Computed values

HSE06 + one-dimensional multiphonon theory predicts that Ti on Al's site next to interstitial H in wurtzite AlN (P63mc) (net spin 0 μB at charge 0 and 1 μB at charge -1) (remark: such values missed their lab check badly, and real capture can be far faster) has a direct non-radiative multiphonon capture cross-section for electrons at 300 K, defect initially in charge state 0 of 5e-18 cm², a direct non-radiative multiphonon capture cross-section for electrons at 150 K, defect initially in charge state 0 of 6.4e-18 cm², a direct non-radiative multiphonon capture cross-section for electrons at 450 K, defect initially in charge state 0 of 5.1e-18 cm², a Cn (300 K, direct multiphonon capture, defect charge q = 0 before capture) of 1.1e-10 cm³/s and a thermal activation energy of σn near 300 K, electron capture at q = 0 of 0.00 eV.

DD-r²SCAN + one-dimensional multiphonon theory with HSE06 coupling predicts that copper replacing zinc in Se1 Zn1 (spin-polarized, total moment 1 μB at charge state 0 and 0 μB at charge state -1) (remark: from an extrapolated curve; other routes probably dominate; such values missed their lab check badly, and real capture can be far faster) has a σp (direct multiphonon, 300 K, q = -1) of 2.7e-21 cm².